Computed values

Task: estimate the ωB97M-V//ωB97X-D3(BJ) result for the gas-phase ion-pair formation e⁻ + W(CO)4(thf) → W(CO)3(thf)⁻ + CO⁺ + e⁻ (thf: tetrahydrofuran) (remark: not checked against measurements).
Answer: thermochemical threshold energy at 0 K 15.23 eV

Task: estimate the HSE06 ΔSCF on r2SCAN+rVV10 geometries result for a surface Zr atom (bonded to 8 O; 1.9 Å below the adsorbate-free surface's top heavy atom) beside intact adsorbed BCl3 on hydroxylated (-111) surface of monoclinic ZrO2 with 4.5 bridging OH groups per nm² (at a coverage of 0.75/nm²) (remark: its lab check passed, but had no case like this; its calibration, in a metal, may not carry over; a bond of the surface opens; less sure for a transition metal in a compound).
Answer: core-level Zr 3d5/2 binding energy (from the vacuum level of the adsorbate-free surface, calibrated to one measured line) 186.33 eV